Computed values

r²SCAN run on FeZrSc (C2/m, #12) finished: ρλ product along the least favorable axis = 42.5 ×10⁻¹⁶ Ω m²
r²SCAN run on Ca2Ag6Sn (C2/m) finished: mean Bader atomic volume of calcium = 15.1 Å³, mean Bader atomic volume of silver = 22.7 Å³, mean Bader atomic volume of tin = 28.9 Å³